formula & case & method & remark & overall energy of reaction per atom etched [eV] \\
\hline
unmodified (-111) face of monoclinic-phase ZrO2 & reaction Zr* + 4 CF3COOH(g) → Zr vacancy holding 4 H + Zr(CF3COO)4(g) at a top Zr atom (originally bonded to 6 O), 1.33 nm² supercell & ωB97M-V//r2SCAN+rVV10 & r2SCAN+rVV10 missed its lab check on which materials etch & -1.56 \\